DFT results

Compound  Space group  System  Functional  Remark  Result
RbClF  I4/mmm  -  SevenNet-l3i5 (machine-learned potential)  -  lowest optical-branch frequency at the BZ center (negative for an imaginary mode) 46.37 cm-1
tetragonal CoAu<sub>7</sub>Si<sub>2</sub>  I4/mmm, No. 139  -  LAK  -  net spin moment 0.20 μB per atom
Be2Zn2STe3  R3m  -  DSH  -  theoretical band-gap energy 2.18 eV
Zr2TeSe  P-1  -  PET-OMat-S (machine-learned potential)  -  V/N 22.4 A^3/atom
cubic CaCu<sub>3</sub>O<sub>4</sub>  Pm-3n, No. 223  -  r2SCAN  -  V/N 10.7 A^3/atom
CuPbOS  P4/nmm  -  HSE06  doubtful: it includes the strain energy of another functional's geometry  formation energy -0.34 eV atom⁻¹
tetragonal Ba<sub>5</sub>Mg  P4/mmm, No. 123  -  HISS  -  theoretical band-gap energy 0.00 eV
orthorhombic Pb<sub>3</sub>Cu<sub>2</sub>O<sub>5</sub>  Immm, No. 71  -  SevenNet-l3i5 (machine-learned potential)  -  lowest optical-branch frequency at the BZ center (negative for an imaginary mode) -138.9 cm-1
cubic LiBi  Pm-3m, No. 221  -  r2SCAN  doubtful  total energy with respect to the P4/mmm structure 14.61 meV atom⁻¹
trigonal CoPtIr<sub>2</sub>Si<sub>5</sub>  P3m1, No. 156  -  PET-OMat-S (machine-learned potential)  -  G<sub>H</sub> 24.15 GPa; Hill Young's modulus E<sub>H</sub> 69.05 GPa; stiffness matrix element C11 199.6 GPa; stiffness matrix element C12 157.3 GPa; stiffness matrix element C13 137.8 GPa; stiffness matrix element C33 206.8 GPa
ScRhPb  Pnma  -  PBEsol  -  incompressibility 91 GPa
KGaGeO4  I-4  I-4 order with 33% unlike pairs  r2SCAN  -  formation energy -1.95 eV atom⁻¹